Computed values

RuCp2 adsorbed on fluorinated bixbyite In2O3(111), with 3.4 bridging F per nm², adsorbed as the whole molecule, 0.56 per square nanometre by r²SCAN+rVV10 -> shortest adsorbate-surface C(ads)···In(surf) contact (non-bonded) 2.91 Å, largest Ru-C bond length change, adsorbed minus free molecule -0.012 Å, maximum change in C–C bond length upon adsorption 0.010 Å